With r2SCAN, we obtain for CaLaIr4As4 (P4/mmm) a unit-cell parameter a of 4.044 Å, a unit-cell parameter c of 11.84 Å, a D_calc of 10.70 g/cc, an average distance from each atom to its closest neighbor of 2.618 Å and a mean separation ⟨d⟩ between arsenic and its 4 closest neighbors of 2.463 Å.

With HSE06, we obtain for Ag substituting for Pb (site 1 of 2) in Pb2VO2F5 (P-1) (1 in 8) a unit-cell parameter a of 5.860 Å, a unit-cell parameter b of 7.221 Å, a unit-cell parameter c of 8.124 Å, an average nearest-neighbor distance at the 8-coordinate dopant site of 2.532 Å and a lattice volume change on a per-atom basis of -1.358 %.

With r2SCAN, we obtain for an Ag atom occupying an Au lattice site (AgAu) in tetragonal NiAu2 (I4/mmm) (substituted fraction x = 1/18) a unit-cell parameter a of 2.876 Å, a unit-cell parameter c of 10.98 Å, an average nearest-neighbor distance at the 12-coordinate dopant site of 2.812 Å and a lattice volume change on a per-atom basis of -0.088 %.

With HSE06, we obtain for monoclinic FrAgSnCl2F4 (C2) (remark: doubtful: two programs disagree under PBEsol) a unit-cell parameter a of 6.696 Å.